Calculated properties

LiGaRh4O8 in F-43m, electrons
functional: r2SCAN + SOC
remark: The undoped crystal's own electrons and holes change the coefficient by 10 μV/K or more up to 10¹⁸ per cm³ at 900 K, and the second set's often at heavier doping and lower temperature too. Those values hang on the gap, and on giving electrons and holes the same relaxation time. r2SCAN usually makes a gap too narrow. HSE06 gives these bands a gap of 2.67 eV
Seebeck coefficient at 900 K and a carrier concentration of 1e+18 cm⁻³: -637 μV/K
Seebeck coefficient at 900 K and a carrier concentration of 1e+19 cm⁻³: -465 μV/K
Seebeck coefficient at 900 K and a carrier concentration of 1e+20 cm⁻³: -272 μV/K
Seebeck coefficient at 900 K and a carrier concentration of 1e+21 cm⁻³: -109 μV/K

ordered Hg$_{0.5}$Zn$_{0.5}$S in #115
functional: HSE06 + SOC
900 K conductivity-to-relaxation-time ratio (undoped): 0.00042 ×10¹⁸ per Ω m s

Ba$_{4}$PtO$_{6}$ in #167, at T = 300 K
functional: DFT-r2SCAN
lattice component of thermal conductivity (κ$_{l}$): 2.8 W m⁻¹ K⁻¹
isotopically pure κ$_{ph}$: 2.8 W m⁻¹ K⁻¹
κ$_{L}$ at 100 nm grain size: 2.1 W m⁻¹ K⁻¹
lattice thermal diffusivity α$_{L}$: 1.4 mm²/s
heat capacity at constant volume (C$_{v}$): 2.05 MJ/(m³ K)
anharmonic phonon linewidth as a percentage of phonon frequency (weighted by heat capacity): 2.2

C$_{12}$H$_{18}$BaN$_{8}$O$_{10}$ in #5
functional: r2SCAN+rVV10 and r2SCAN
frequency of the most intense Raman mode: 210 cm^-1
area fraction of the most intense Raman line in per cent: 5
scattering efficiency of the strongest Raman-active phonon: 36 ×10⁻⁹ per cm per sr
combined scattering efficiency of all Raman-active modes: 730 ×10⁻⁹ per cm per sr
average electronic contribution to the dielectric constant: 2.63

Fe$_{4}$OF$_{6}$ in #137
functional: r2SCAN+U
root-mean-square displacement of iron along the c axis at 298 K: 0.081 Å
rms displacement of Fe perpendicular to c at 298 K: 0.090 Å
root-mean-square displacement of oxygen along the c axis at 298 K: 0.085 Å
rms displacement of O perpendicular to c at 298 K: 0.084 Å
root-mean-square displacement of fluorine along the c axis at 298 K: 0.101 Å
rms displacement of F perpendicular to c at 298 K: 0.110 Å

perovskite TmCrO$_{3}$
functional: r2SCAN+U
minimum chromium–oxygen bond distance d$_{min}$: 1.98 Å
minimum thulium–oxygen bond distance d$_{min}$: 2.18 Å

ordered MgSn$_{0.5}$Ge$_{0.5}$P$_{2}$ in #82
functional: DFT-r2SCAN
slope of E$_{g}$(T) at 300 K from lattice expansion alone: 0.00 meV/K
lattice expansion contribution to the zero-point renormalization of the band gap: 1 meV
band gap shift at 300 K due to zero-point and thermal lattice expansion: 2 meV

InTaO$_{4}$ in #30
functional: DFT-r2SCAN
remark: signs depend on the cell's orientation
piezoelectric tensor component e$_{15}$: 0.48 C/m2
piezoelectric tensor component e$_{24}$: 2.01 C/m2
piezoelectric tensor component e$_{31}$: -0.02 C/m2
piezoelectric tensor component e$_{32}$: 0.47 C/m2
piezoelectric tensor component e$_{33}$: 1.29 C/m2

SbSeS5 in P1
functional: r2SCAN + SOC
900 K conductivity-to-relaxation-time ratio (undoped): 0.00018 ×10¹⁸ per Ω m s

CuIn2PS2 in I-4m2, holes
functional: HSE06 + SOC
maximum S²σ/τ at 300 K: 14 ×10¹⁰ W/(m K² s)
maximum S²σ/τ at 600 K: 37 ×10¹⁰ W/(m K² s)
maximum S²σ/τ at 900 K: 57 ×10¹⁰ W/(m K² s)

CaGa$_{2}$S$_{4}$ in #66, at T = 300 K
functional: DFT-r2SCAN
lattice component of thermal conductivity (κ$_{l}$): 3.1 W m⁻¹ K⁻¹
isotopically pure κ$_{ph}$: 3.1 W m⁻¹ K⁻¹
κ$_{L}$ at 100 nm grain size: 2.3 W m⁻¹ K⁻¹
lattice thermal diffusivity α$_{L}$: 1.8 mm²/s
heat capacity at constant volume (C$_{v}$): 1.68 MJ/(m³ K)
anharmonic phonon linewidth as a percentage of phonon frequency (weighted by heat capacity): 2.3

InGeF7 in P21
functional: DFT-r2SCAN
Kurtz–Perry effective second-harmonic generation coefficient d$_{KP}$: 0.07 pm/V
largest nonlinear optical coefficient d with fundamental and second harmonic polarised in the same direction: 0.13 pm/V
Miller δ: 0.033 pm/V

Ag2MgInF7 in Imma
functional: DFT-r2SCAN
remark: has imaginary modes
optical permittivity ε$_{opt}$: 2.48
refraction index: 1.58
birefringence magnitude: 0.022
sub-gap reflectivity R: 0.050
electronic polarisability: 12.2 Å³ per formula unit
highest polar longitudinal optical phonon frequency: 588 cm^-1

BaSr2MoN4 in Pmn21
functional: DFT-r2SCAN
remark: signs depend on the cell's orientation
NLO coefficient d33: -14.0 pm/V
NLO coefficient d32: 9.06 pm/V
NLO coefficient d31: 8.48 pm/V

ZnIr$_{2}$Te$_{4}$ in #227, at T = 600 K
functional: r2SCAN+rVV10
50% quantile of the κ$_{L}$-weighted phonon frequency distribution for a 100 nm grain size: 48 cm^-1
90% quantile of the κ$_{L}$-weighted phonon frequency distribution for a 100 nm grain size: 128 cm^-1

Y5Ru2O12 in C2/m
functional: DFT-r2SCAN
mean on-site interatomic force constant (IFC) for Y: 220 N/m
mean on-site interatomic force constant (IFC) for Ru: 562 N/m
mean on-site interatomic force constant (IFC) for O: 193 N/m